Calculated properties

Compound & Space group & System & Theory & Remark & Result \\
\hline
quartz (SiO2) & P3221, No. 154 & N interstitial (N_{i}), total magnetic moment 0 μB for q = -1 and 1 μB for q = -2, metastable configuration at q = -1 & DD-r²SCAN & one charge is never the lowest (negative U) & generalized coordinate change ΔQ, charge states -1/-2 7.08 amu^½ Å; ΔR_max between charge states -1 and -2 0.88 Å \\
interstitial H2O (molecular or as 2 OH) in low-density amorphous InGaZnO4 (ρ = 5.24 g/cm³) & - & at a site beside a void where it rests at charge 0 as two hydroxyls, with O bonded to Zn at 2.11 Å, In at 2.19 Å, Zn at 2.23 Å, and O bonded to Zn at 1.95 Å, Zn at 1.95 Å, Fermi level at the conduction band minimum, against water vapour & HISS & a learned potential made the glass; not checked against measurements, and a related check on crystals missed; without dispersion; one site in one model & energy of formation for charge state 0 -1.08 eV \\
C-substituted GaAs (F-43m, 3.12% C occupancy on the Ga site, 6.9×10²⁰ cm⁻³) & - & periodic dopants in charge state q = 0, undoped lattice parameters from r2SCAN, w/o SOC & TASK on r²SCAN geometries & not checked against measurements & calculated mean height above the valence band edge of the impurity band in the forbidden gap 1.24 eV; calculated energy of the in-gap impurity band bottom with respect to the valence band edge 0.62 eV; calculated upper edge of the in-gap impurity band relative to the VBM 1.39 eV; fractional occupancy f of the in-gap impurity band 50 %; C character of the in-gap impurity band 19 %; contribution from the neighbours of C to the impurity band in the band gap 33 % \\
Ti-substituted HfO2 (monoclinic, P21/c) with a Ti cation fraction of 25% & - & unstressed, disorder represented by a single Hf24Ti8O64 quasirandom cell & HSE06 on r²SCAN+rVV10 geometries & not checked against measurements & offset of the highest occupied level from that of the polar Pca2_1 phase, aligned at the anions 0.06 eV; conduction band edge relative to that of the polar Pca21 phase, with levels aligned at the anions 0.09 eV \\
H loss from cyclo[C(CHCH)CHCHCHCH]* to the surface, giving cyclo[C(CCH)CHCHCHCH]* + H*, on Mo(110) & - & - & harmonic transition-state theory on RPBE//rev-vdW-DF2 & - & log10 k_fwd (s⁻¹) at 200 °C 7.5; log10 k_fwd (s⁻¹) at 300 °C 8.4; log10 k_fwd (s⁻¹) at 400 °C 9.1; log10 of the reverse rate constant in s⁻¹ at 300 °C, per site at unit coverages 4.3 \\
gas-phase dissociation ZrCp2Me → ZrCpMe + Cp & - & - & ωB97M-V//ωB97X-D3(BJ) & not checked against measurements & bond dissociation energy (BDE) at 0 K 4.77 eV \\
Ge_S point defect in suspended monolayer 2H-WS2 & - & - & hybrid DFT (HSE06) & a charge is only barely stable & stable charge state at midgap Fermi level 0.00 e; most positive stable charge state 1 e; lowest thermodynamically stable charge state -1 e \\
hydroxylated monoclinic HfO2(-111), with 2.3 terminal OH and 2.3 bridging OH per nm² & - & O atom (in C9H17HfN2O3; bonded to 2 O) of the adsorbed product of the step O-Hf(C5H5)(NMe2)2* + O3 → O-Hf(C5H5)(NMe2)(NMeCH2-OOOH)* (earlier: HfCp(NMe2)3 binds at O-H and loses NMe2 as HNMe2), coverage 0.76 per nm² & r²SCAN ΔSCF on r²SCAN+rVV10 geometries & its lab check passed, but had no case like this; the product may have lower forms; less sure, as electrons probably drifted into a level that the hole pulls down & O 1s core-level binding energy (CLBE, from the surface's pre-adsorption vacuum level, aligned to one measured peak) 539.90 eV; O 1s binding energy shift relative to the substrate peak 4.70 eV; final-state contribution to the O 1s core-level shift relative to the substrate peak 0.68 eV \\
SF6/β-Ga2O3(010) adsorption system, bare surface & - & molecular adsorbate, areal density 0.73 nm⁻² & r²SCAN+rVV10 & the surface is metastable, as it has a lower form & surface deformation energy 0.01 eV; adsorbate strain energy (distortion/interaction analysis) 0.04 eV; interaction energy between the deformed adsorbate and the deformed surface -0.52 eV; nonlocal correlation contribution to the adsorption energy (dispersion) -0.27 eV \\
cubic diamond (C) & - & As interstitial (As_{i}), in the lowest-energy configuration along its migration path & hybrid DFT (HSE06) & the same calculation in r2SCAN missed its lab check & lowest principal value of the elastic dipole tensor for q = +1, EF = E_VBM (positive = expansive) 43.1 eV; middle principal elastic dipole moment at charge +1, Fermi level at VBM (sign convention: positive expands the crystal) 48.6 eV; most positive principal value of the elastic dipole tensor for charge state +1, Fermi level pinned at the VBM (positive for an expansive defect) 93.0 eV \\
a-Ga-Zn-O (cation ratio Ga:Zn = 1:1) & - & O atom (bonded to 1 Ga and 3 Zn; 3.15 Å from the defect) at an O vacancy (charge +2; the missing O was bonded to 1 Ga and 3 Zn; nearest metals Zn at 2.0 Å, Zn at 2.3 Å, Zn at 2.5 Å, Ga at 3.2 Å and Ga at 3.2 Å) & DFT (r2SCAN) & such values missed their lab check; a learned potential made the glass; includes a lasting rearrangement of the glass & ¹⁷O QCC (C_Q) -2.30 MHz; ηQ 0.64 \\
YRuGa3 & Pm-3m, No. 221 & r2SCAN-optimized geometry & hybrid DFT (HSE06) & - & ρλ at constant λ 22.6 ×10⁻¹⁶ Ω m² \\